DFT results

CaCu₃Ga₂Ta₂O₁₂ in No. 201 | DFT-r2SCAN | formation energy: -2.19 eV per atom